Simulation summary

a-SiO2 (4.1 OH/nm²), reaction [C4H11O2Si]* + Ru(tmm)(CO)3 → [C4H11O2Si]Ru(tmm)(CO)2* + CO (Ru(tmm)(CO)3 = tricarbonyl(trimethylenemethane)ruthenium) at a full inhibitor layer of butyltrihydroxysilane (bound by Si(nBu)(OH)3 + H* → SiC4H11O2* + H2O; 2.8 per nm²), less one molecule per cell,, 1.45 nm² cell, gas at 10 Pa by transition-state theory on rev-vdW-DF2//r2SCAN+rVV10 (remark: not checked against measurements; from a constrained structure, not a true saddle; one patch of a glass that a learned potential made; the slab has a lower form; with estimated vibrations) → log k (base 10, k in s⁻¹) for the surface reaction from the adsorbed state at 250 °C -4.8